Computed values

Calculations on a 2D sheet of germanium telluride (+3% in-plane biaxial strain) with SCAN yield an electron affinity of 3.58 eV.
With r2SCAN, we obtain for a 2D sheet of Bi3SbS3Te3 (remark: doubtful) an electron affinity of 4.85 eV.
With PBE, we obtain for a 2D sheet of Sn3Se4S2 (+2% in-plane uniaxial strain perpendicular to the shortest lattice vector, other dimensions fixed) an electron affinity of 5.37 eV.
With HSE06, we obtain for a sheet of Ge2Bi2S5 an electron affinity of 4.96 eV.